{"formula": "Ti3Rh2Cd3", "sg": "P4/mmm", "xc": "r2SCAN meta-GGA", "formation enthalpy [eV/atom]": -0.42}
{"formula": "chalcopyrite MgSiAs2", "sg": "I-42d", "xc": "r2SCAN meta-GGA", "formation enthalpy [eV/atom]": -0.42}
{"formula": "GdAgTe2", "sg": "P-421m", "xc": "r2SCAN+rVV10", "bulk modulus B [GPa]": 45}
{"formula": "Sr16LaSc7W8O48", "sg": "P-1", "xc": "r2SCAN+U", "bulk modulus B [GPa]": 157}
{"formula": "RbCaAs", "sg": "P4/nmm", "xc": "r2SCAN+rVV10", "elongation of the Wulff shape": 1, "particle flatness (Wulff model)": 2.16, "relative area of the most exposed facet family in the Wulff construction [%]": 54, "weighted surface energy of the Wulff shape [J m⁻²]": 0.42, "formation energy of a 5 nm nanoparticle [eV/atom]": -0.913, "Wulff shape sphericity Ψ": 0.83}
{"formula": "BaNb8O14", "sg": "Pbam", "xc": "r2SCAN meta-GGA", "bulk modulus B [GPa]": 192}
{"formula": "La2MoO5", "sg": "P4/m", "xc": "r2SCAN+U", "bulk modulus B [GPa]": 130}
{"formula": "Ti32ON32", "sg": "P-43m", "case": "spin polarization neglected", "xc": "r2SCAN meta-GGA", "calculated band-gap energy [eV]": 0.00}
{"formula": "Zn4Cr3V(P2O7)4", "sg": "P1", "xc": "r2SCAN+U", "bulk modulus B [GPa]": 114}
{"formula": "NaAu2Al2", "sg": "P4/nmm", "case": "(201) surface plane", "xc": "r2SCAN meta-GGA", "work function [eV]": 3.81}
{"formula": "SrAlSiN3", "sg": "P21", "case": "(001) surface plane", "xc": "r2SCAN+rVV10", "remark": "about 0.3 eV more on a face of like energy", "electron affinity Eea calculated with a semilocal XC functional [eV]": -0.64, "ionisation energy I at the semilocal level [eV]": 3.22}
{"formula": "NbRuP", "sg": "Pnma", "xc": "r2SCAN+rVV10", "formation enthalpy [eV/atom]": -0.94}
{"formula": "DyPt2In", "sg": "P63/mmc", "xc": "DFT (PBEsol)", "remark": "4f moments left out", "net spin moment [μB/atom]": 0.00}
{"formula": "CuAu-ordered CuInTe2", "xc": "r2SCAN+rVV10", "calculated band-gap energy [eV]": 0.34, "observed": "CuInTe2 (chalcopyrite, I-42d): band gap 0.95 eV (298 K)"}
{"formula": "RuP", "sg": "Pnma", "xc": "r2SCAN meta-GGA", "ρ_calc [g cm⁻³]": 8.13, "signed distance to the hull of all other phases (positive above) [meV per atom]": -25, "cohesive energy (E_coh) [eV/atom]": 5.47, "density of states at the Fermi energy [per eV per atom]": 0.19, "observed": "density 8.194 g/cm³ (x-ray)"}
{"formula": "Cu3Al20S32", "sg": "P-43m", "case": "spin polarization neglected", "xc": "r2SCAN meta-GGA", "mean atomic volume [A^3/atom]": 17.9}
{"formula": "Sc2TiN3", "sg": "I4/mmm", "case": "neutral V_N, nitrogen chemical potential at its upper limit", "xc": "r2SCAN meta-GGA", "formation energy [eV]": 3.33}
{"formula": "ordered CdTe0.75Se0.25", "sg": "Pmm2", "xc": "a fit to the RPA's screening (on r2SCAN's bands)", "inverse screening radius [Å⁻¹]": 1.14}
{"formula": "CaLa5S8", "sg": "I-4", "xc": "r2SCAN+rVV10", "remark": "60% if the elements aren't told apart", "relative area of the most exposed facet family in the Wulff construction [%]": 33}
{"formula": "Ca2Ge3O8", "sg": "C2/m", "xc": "r2SCAN+U, scaled to measurement", "Mn²⁺ emission energy (r2SCAN+U) [eV]": 2.06}
{"formula": "Ba3SrSb2O9", "sg": "P-1", "case": "(1-11) surface plane", "xc": "r2SCAN meta-GGA", "remark": "perhaps lowered by a distortion", "surface energy σ [J m⁻²]": 1.02}
{"formula": "ZnBeGe2N4", "sg": "Pc", "xc": "the study of doping limits (r2SCAN, against HSE06's band edges)", "p-type pinning energy relative to the VBM [eV]": 1.31, "n-type dopability limit below the conduction-band minimum (CBM) [eV]": 0.88}
{"formula": "CoGaSn", "sg": "F-43m", "xc": "the RPA on formation and cohesion (on r2SCAN's orbitals)", "remark": "from ferromagnetic hcp Co and white Sn", "RPA energy of formation ΔEf [eV/atom]": -0.13}
{"formula": "Ba2CuScO4", "sg": "P4/mmm", "case": "neutral V_O", "xc": "r2SCAN meta-GGA", "change in net spin moment caused by a single vacancy [μB]": 0.00}
{"formula": "ZnFeGe2O6", "sg": "C2/c", "xc": "r2SCAN+U", "net spin moment [μB/atom]": 0.00}
{"formula": "Ra3SiO5", "sg": "I4/mcm", "xc": "r2SCAN meta-GGA", "net spin moment [μB/atom]": 0.00}
{"formula": "Yb2Fe3O7", "sg": "P63/mmc", "xc": "r2SCAN meta-GGA", "net spin moment [μB/atom]": 0.00}
{"formula": "NiRh2Zn3", "sg": "P-3m1", "xc": "r2SCAN+rVV10", "formation enthalpy [eV/atom]": -0.39}
{"formula": "LuInO3", "sg": "Ibca", "xc": "r2SCAN+rVV10", "modulus of rigidity (G) [GPa]": 64, "Young's modulus [GPa]": 170}
{"formula": "Mg2ZnTe3", "sg": "Cc", "case": "(010) surface plane", "xc": "r2SCAN meta-GGA", "remark": "on (010), C next to Zn, H to Te and Zn", "dissociation barrier of adsorbed CH4 (r2SCAN) [eV]": 2.16, "r²SCAN barrier height Eb for dissociative chemisorption of gaseous CH4 [eV]": 1.991, "DFT-r2SCAN transition-state energy for bond cleavage in CH4 [eV]": 1.99}
{"formula": "LaNi2As2", "sg": "P4/nmm", "case": "(112) surface", "xc": "r2SCAN meta-GGA", "O adsorption energy (r2SCAN) [eV]": -0.49, "C adsorption energy (r2SCAN) [eV]": 2.35, "r2SCAN-calculated ΔΔE_ads(C − O) [eV]": 2.84}
{"formula": "NaSr2Si3O8(OH)", "sg": "P-1", "case": "(100) surface plane", "xc": "r2SCAN meta-GGA", "ionisation energy [eV]": 7.45}